Compound	Space group	System	Theory	Remark	Result	experiment
sulvanite-type copper tantalum sulfide	-	-	DFT (r2SCAN)	-	bulk modulus K 42 GPa	-
lithium indium rhodium fluoride (Li2InRhF8)	P2_12_12, no. 18	-	DFT (r2SCAN)	-	average surface energy of the equilibrium crystal shape 0.67 J/m^2; surface area fraction of the dominant form on the equilibrium crystal shape 36 %; equilibrium crystal shape (ECS) elongation 1.12; 5 nm particle formation energy -2.540 eV/atom	-
Cd4Se3S	Pmn2_1, no. 31	-	r²SCAN+rVV10	-	rigidity modulus 14 GPa; Young modulus 40 GPa	-
W18CS35	P3m1	-	vdW-DF3-opt2	-	volume per atom 17.8 Å3/atom	-
Cs4Ni2Te5S	C2	(31-1) surface	HSE06, as a correction to r²SCAN+rVV10	about 0.5 eV more on a face of like energy	IP_HSE06 3.93 eV; EA (HSE06, most stable surface) 2.71 eV	-
ScZr2Co3Sb3	Imm2	-	DFT (r2SCAN)	the magnetic order is undecided	total magnetic moment per atom 0.08 μB per atom	-
Ag15Al16SbTe8S24	P1, no. 1	spin-restricted	r²SCANh	-	volumetric mass density 4.37 g/cm³	-
GaAlSiS4	I222	-	DFT (r2SCAN)	-	formation energy from the elements -0.81 eV/atom	-
scandium hafnium phosphide (ScHfP2)	P4/nmm, no. 129	-	r²SCAN+rVV10	-	formation energy from the elements -1.58 eV/atom	-
zirconium molybdenum oxide (Zr34Mo2O37)	Amm2, no. 38	(010) slab	DFT (r2SCAN)	-	surface formation energy 1.91 J/m^2	-
stannous sulfate	Cmcm, no. 63	-	hybrid DFT (HSE06)	-	calculated minimum direct band gap 4.33 eV	-
ZnTiTeO6	P312, no. 149	-	DD-r²SCANH with spin-orbit coupling	-	difference between the lowest direct and fundamental band gaps (E_dir − E_g) in DD-r2SCANH 0.11 eV	-
TlGa2(BO3)3	Cc, no. 9	-	r²SCAN+rVV10	-	volumetric mass density 6.09 g/cm³; energy relative to competing phases 40 meV atom⁻¹; cohesive energy of the solid 5.65 eV/atom	-
niobium pentoxide	C2/c, no. 15	-	hybrid DFT (HSE06)	-	calculated minimum direct band gap 4.55 eV; bandgap calculated with spin–orbit coupling (SOC) 3.75 eV; volumetric mass density 4.56 g/cm³; energy relative to competing phases -75 meV atom⁻¹	density = 5.29 g/cm³ (B, X-ray); Nb2O5 (orthorhombic, Pbam): band gap = 3.5 eV; Nb2O5 (phase not stated): band gap = 3.4 eV (n-type)
tantalum niobium nitride (TaNb3N4)	P-6m2, no. 187	-	DFT (r2SCAN)	-	total magnetic moment per atom 0.00 μB per atom	-
Ca4SnS5	C2/m	interstitial H	r²SCAN, against HSE06's band edges	-	donor level below the CBM 1.44 eV; E_A − E_V 1.23 eV; deepest defect transition level, from the nearer of the VBM and CBM 1.23 eV; E_f(H_i⁺, E_F = E_VBM) 0.75 eV	-